NiRh$_2$O$_4$ (103) (space group Imma, #74), on: cation by r²SCAN+U (remark: with the H2O split) → ΔE$_{ads}$(H$_2$O) at a metal/metalloid cation site -1.49 eV